Calculated properties

crystal  method  remark  result
NbN(10-10) [P-6m2]/ScVO4(110) [I41/amd] interface  r2SCAN+rVV10  this method failed a lab check: work of separation  ideal work of separation 1.10 J m⁻²
Im-3m Nb(100) on I41/amd Mg2NF(001)  r2SCAN+rVV10  this method failed a lab check: work of separation  ideal work of separation 1.49 J m⁻²
HfB2(11-20) [P6/mmm]/NbGa3(112) [I4/mmm] interface  r2SCAN+rVV10  -  ideal work of separation 3.36 J m⁻²; minimum atom–atom distance between film and substrate 2.31 Å; contact potential difference (CPD) 0.0604 eV
Ba2NF(10-14) [R-3m]/BaWO4(001) [I41/a] interface  r2SCAN+rVV10  -  ideal work of separation 0.656 J m⁻²; minimum atom–atom distance between film and substrate 2.72 Å; interface dipole barrier -0.934 eV
AuBr(001) [P42/ncm]/CsH(100) [Fm-3m] interface  r2SCAN+rVV10  -  ideal work of separation 0.190 J m⁻²; minimum atom–atom distance between film and substrate 3.22 Å; interface dipole barrier 0.806 eV
Mg3P2O8(011) [P21/c]/HfZrO4(102) [P21] [ferroelectric hafnia (210)] interface, fit 2  r2SCAN+rVV10  -  ideal work of separation 1.32 J m⁻²; minimum atom–atom distance between film and substrate 1.96 Å; interface dipole barrier 0.177 eV
SiO2(110) [I-42d]/BiVO4(010) [C2/c] interface  r2SCAN+rVV10  -  ideal work of separation 2.25 J m⁻²; minimum atom–atom distance between film and substrate 1.68 Å; interface dipole barrier 1.46 eV
CoSn(0001) [P6/mmm]/LaAlO3(0001) [R-3c] interface  r2SCAN+rVV10  this method failed a lab check: work of separation  ideal work of separation 1.05 J m⁻²
CaF2(111) [Fm-3m]/BN(0001) [P63/mmc] interface  r2SCAN+rVV10  -  ideal work of separation 0.279 J m⁻²; minimum atom–atom distance between film and substrate 2.92 Å; interface dipole barrier 0.312 eV
P63mc GaN(10-10) on R-3c Al2O3(01-12)  r2SCAN+rVV10  -  ideal work of separation 1.27 J m⁻²; minimum atom–atom distance between film and substrate 1.93 Å; interface dipole barrier 0.285 eV
In(110) [I4/mmm]/In2Ge2O7(010) [C2/m] interface  r2SCAN+rVV10  this method failed a lab check: work of separation  ideal work of separation 1.33 J m⁻²
ScPtSb(110) [F-43m]/Si(110) [Fd-3m] interface  r2SCAN+rVV10  -  ideal work of separation 2.13 J m⁻²; minimum atom–atom distance between film and substrate 2.38 Å; interface dipole barrier -0.880 eV